Calculated properties

WZrSe₃Te in P3m1, no. 156, on the lattice of WMoSe3Te by SCAN => theoretical band gap 0.00 eV
ordered MgMn₂S₂.₅Se₀.₅ in P3m1, no. 156 by DFT (PBE) => density 3.032 g/cm³, mean distance to the nearest neighbour 2.455 Å, lattice constant a 4.059 Å, lattice constant c 19.49 Å, mean distance from the Mn site to its 4 nearest neighbours 2.458 Å
AgRu₃ in Pm-3m, no. 221 by DFT (PBEsol) => density 12.10 g/cm³, mean distance to the nearest neighbour 2.712 Å, lattice constant a 3.835 Å, mean distance from the Ag site to its 12 nearest neighbours 2.712 Å
MgZnSe2 in R3m, at 4.5 GPa by PBEsol+U => volume 22.2 Å³/atom
LiNbS₃ in R3c, no. 161 by r2SCAN+D3(BJ)-ATM => formation energy -1.18 eV/atom
Ni₃In₂Sb₂ in C2/m, no. 12, -1.5% biaxial strain in the (001) plane by DFT (PBEsol) => volume 17.4 Å³/atom
YGaTe₂H₂ in Pmm2, no. 25 by DFT (PBEsol) => density 6.101 g/cm³, lattice constant a 3.460 Å, lattice constant b 4.184 Å, mean distance from the Te site to its 12 nearest neighbours 3.136 Å
ordered Ge₀.₃Si₀.₇ in R3m, no. 160 by GFN1-xTB (tight binding) => transverse speed of sound in a polycrystal 3.748 km/s, elastic Debye temperature 439.6 K
VSSe in P-6m2, no. 187, +2% biaxial strain in the (0001) plane by LDA (VWN) => density of states within about 0.2 eV of the Fermi level 0.868 states/eV per atom, spin polarisation near the Fermi level -16.63 %, largest spin moment on one atom 0.439 μB
Sc6AlInN8 in P2/m, +0.5% uniaxial strain along [010] by PET-OMAD-S (machine-learned potential) => energy relative to the unstrained cell 0.300 meV/atom, uniaxial stress, positive in tension 1.748 GPa
ordered LiIn₀.₅Al₀.₅Te₂ in I-4, no. 82 by DFT (PBE) => electron effective mass 0.21 m_e
CuH in P63mc by HSEsol => theoretical band gap 1.48 eV